DFT results

formula	symmetry	functional	result
Hf<sub>4</sub>B<sub>2</sub>Te	P6<sub>3</sub>/mmc	r²SCAN	formation enthalpy -0.60 eV/atom
InSe	Pnnm	r2SCAN+rVV10	shear elastic modulus 20 GPa; E 50 GPa